Calculated properties

[PBE+U] Ge1 O6 Pb1 Zr2 (space group P4/mmm) (remark: doubtful): CBM effective mass = 0.29 m_0
[PBEsol+U] cubic barium titanium oxide (space group Pm-3m): CBM effective mass = 0.62 m_0 [measured: BaTiO3 (P4mm): electron mass = 6.5 m_e (n-type)]